formula; symmetry; system; method; result; lab value
BaRhGeH; P4/nmm; -; DFT (r2SCAN); cell volume per atom 21 A^3/atom; -
tetragonal lead titanate; P4mm; -; Boltzmann equation in r2SCAN; "r2SCAN BTE coherent share of κ_lat at 300 K 6.50 %; κph anisotropy (most conductive over least conductive direction) at T = 300 K in r2SCAN 1.8; r2SCAN phonon thermal conductivity κph in the direction of poorest heat conduction at 300 K 3.69 W/m·K; mean relative phonon linewidth at 300 K (r2SCAN) 3.5 %; average lattice thermal conductivity at 300 K from the Boltzmann transport equation with r2SCAN 5.67 W/m·K"; thermal conductivity 2 W/(m K) (single crystal)
(10-11)-oriented nitrogen trifluoride surface; P6₃; -; r2SCAN+rVV10; E_surf 0.1 J m-2; -
W₄Zn₄Na₂SiO₁₆F₆; C2/m; -; r2SCANh; cell volume per atom 11 A^3/atom; -
Ca3Sc4O8; R-3m; -; r2SCAN, from the optical spectrum; intraband plasma frequency 3.60 eV; -
IrRhP; F-43m; spin-orbit: if heavy; the Boltzmann equation for a metal (r2SCAN, scaled by Ziman's formula, with PBEsol's spin-orbit correction); phonon contribution to the resistivity at 77 K from Ziman's formula with the r2SCAN functional and any spin-orbit coupling (SOC) correction 0.60 micro-ohm cm; -
Cs3Rb5(SeH)4I4; R3m; -; r2SCAN+rVV10; "density 3.58 g/cm3; energy above the lowest-energy combination of other phases 28 meV per atom; crystal binding energy relative to isolated atoms 2.81 eV/atom"; -
CaMg2Se3; P-3m1; -; r2SCAN+rVV10; magnetic moment 0.0 μB/atom; -
Co2Ga3; P-3m1; -; DFT (r2SCAN); bulk modulus 141 GPa; -
PdMgO₃; P2₁/c; -; hybrid DFT (HSE06); theoretical electronic band gap 2.9 eV; -
Ga₄LiAs₃Te₂; I-4m2; bands: hse06, direction: fastest, kelvin: 300, field: 100, length: 50; ensemble Monte Carlo (on r2SCAN's valleys corrected by HSE06); "peak drift velocity vp of electrons 1.10 10⁷ cm/s; electric field to reach 90% of the maximum electron drift velocity 6.1 kV/cm; electron drift velocity reduction from E_peak to 2E_peak 16 %; electron drift velocity at 100 kV/cm 0.76 10⁷ cm/s; average electron energy at 100 kV/cm 0.581 eV; electron v_avg from x = 0 to 50 nm under an applied field of 100 kV/cm 3.06 10⁷ cm/s"; -
carbon; Immm; -; r2SCAN+rVV10; "G-modulus 36 GPa; Young's modulus of elasticity 86 GPa"; C (diamond, Fd-3m): shear modulus 520 GPa, Young's modulus 1000 GPa (type IIa)
LiSrAgSiS4; I-4; (101) surface; r2SCAN+rVV10; E_surf 0.7 J m-2; -
(001)-oriented YB₂C₄ surface; Cmmm; -; DFT (r2SCAN); E_surf 1.5 J m-2; -
Ag₄Li₂As₂TeS₇; Pm; -; DFT (r2SCAN); "density 4.27 g/cm3; crystal binding energy relative to isolated atoms 3.08 eV/atom"; -
PtNiS₂Br₂; R-3m; -; hybrid DFT (HSE06); theoretical electronic band gap 2.3 eV; -
HfTiS6; Pm; temperature: 300, mass of: Ti, mass: 178.5; Boltzmann equation in r2SCAN+rVV10, with Ti's mass set to 178.5; "κl,avg (300 K, BTE, r2SCAN, mass of one element modified) 6.12 W/m·K; maximum directional κL at 300 K from the r2SCAN phonon Boltzmann transport equation with one element's mass modified 11.38 W/m·K; lowest directional κL at 300 K (r2SCAN, phonon BTE, mass of one element altered) 1.01 W/m·K; ratio of maximum to minimum directional lattice thermal conductivity at 300 K from the Boltzmann transport equation with r2SCAN and an altered atomic mass for one element 11.23; mean phonon thermal conductivity of the isotopically pure crystal at 300 K from the Boltzmann transport equation in r2SCAN, with the mass of one element altered 6.18 W/m·K; mean phonon Γ/ω at 300 K (r2SCAN BTE, atomic mass of one species altered) 2.27 %"; -
(10-10)-oriented C14 Mg₂Sr surface; -; -; DFT (r2SCAN); workfunction 2.8 eV; -
Al₂PdRh; Fm-3m; -; DFT-PBEsol; magnetic moment 0.0 μB/atom; -
Ag2BeSiO4; I-4; -; DFT (r2SCAN); cell volume per atom 11 A^3/atom; -
orthorhombic lanthanum lutetium oxide; -; -; DFT (r2SCAN); bulk modulus 155 GPa; -
Zr2OsPtSb2; I-42d; -; DFT (r2SCAN); ΔEf -0.9 eV/atom; -
W₂V₂BiTbO₁₂; P2₁; -; r2SCAN+U; ΔEf -2.5 eV/atom; -
ZnGa2GeN4; Pmn21; temperature: 300; hybrid DFT (HSE06); "maximum directional lattice thermal conductivity κ_lat at T = 300 K (BTE with HSE06 force constants) 96.50 W/m·K; average isotopically pure lattice thermal conductivity at 300 K (BTE, HSE06) 100.39 W/m·K; fraction of the scattering of heat-carrying phonons arising from four-phonon (4ph) processes in an HSE06 Boltzmann transport calculation at 300 K 3.2 %; cutoff MFP giving half of the total lattice thermal conductivity at 300 K by the BTE with the HSE06 hybrid functional 566.7 nm; lattice thermal conductivity along the a axis at 300 K from the Boltzmann transport equation with HSE06 89.11 W/m·K; lattice thermal conductivity κb at 300 K from HSE06 BTE calculations 90.75 W/m·K"; -
(001)-oriented FeMn₃ surface; Pmmm; -; DFT (r2SCAN); E_surf 1.7 J m-2; -
ZrSnO4; P-421m; -; hybrid DFT (HSE06); magnetic moment 0.0 μB/atom; -
Nb₄BaNa₂O₈; P6₃/mmc; -; r2SCAN+rVV10; "density 5.86 g/cm3; energy above the lowest-energy combination of other phases 100 meV per atom; crystal binding energy relative to isolated atoms 6.24 eV/atom"; -
patronite VS4; C2/c; (010) surface; DFT (r2SCAN); E_surf 0.0 J m-2; -
ScSe2; C2/m; -; DFT (r2SCAN); ΔEf -1.5 eV/atom; -
(201)-oriented Hg₂Ge₂AsP₃ surface; C2; -; DFT (r2SCAN); valence band maximum below the vacuum level 5.1 eV; -
Bi₅PbBa₄; C2/m; -; r2SCAN+rVV10; "G-modulus 18 GPa; Young's modulus of elasticity 46 GPa"; -
VWO4; P-1; gap: HSE06, wavelength: 633, thickness: 200; r2SCAN+U with independent particles and HSE06's gap; "variation of the optical absorption onset with polarisation 0.15 eV; optical absorption coefficient α at 633 nm 12.07 per μm; maximum theoretical power conversion efficiency (PCE) of a solar absorber layer 200 nm thick 27.6 %; IPA optical dielectric constant 6.78"; -